- intermetallic YbPdCu₄ (F4̄3m), Ni_{Cu}, sublattice concentration 1/16: HSE06 hybrid DFT DOS within ~0.4 eV of EF 0.285 states/eV per atom